## V2CN [P4/mmm], (110) surface, 6.2 Å film
PBEsol results
density of states within about 0.2 eV of the Fermi level: 0.898 states/eV per atom

## trigonal GaAl₂As₃ [No. 156], neutral interstitial gallium, 24-atom cell, from the pure elements
r2SCAN results
remark: doubtful
formation energy: 3.37 eV

## orthorhombic Mg₆SiSnGe [No. 44]
PBEsol+D3 results
volume: 22.4 Å³/atom

## baddeleyite-type NbNO [P21/c]
vdW-DF-cx results
remark: doubtful: it includes the strain energy of another functional's geometry
formation energy: -2.08 eV/atom